Simulation summary

mBEEF run on Li2TlCl3 [Immm], (010) surface, 7.7 Å film finished: conduction band minimum below the vacuum level = 2.98 eV
RS-DDH run on In8Se7S [P3m1] finished: calculated largest spacing between adjacent energy levels near the Fermi level = 1.228 eV, calculated electronic gap between occupied and empty levels = 1.228 eV
vdW-DF3-opt2 run on ordered Sc₀.₂₅In₀.₃₇₅Ga₀.₃₇₅N [Cm], In_Ga (q = 0) defect (site 2 of 3), 32-atom cell, μi = μi(pure element) (remark: doubtful: it includes the strain energy of another functional's geometry) finished: formation energy E_f = 1.12 eV
PET-MAD-S 1.6 (machine-learned potential) run on SrCu₃ [P6₃/mmc] finished: mean atomic volume = 19.7 Å3/atom